Calculated properties

1. Sn3Rh6SrAs (#187), under +6.75% shear between [11-20] and [1-100]: rSCAN computed VBM–CBM gap 0.00 eV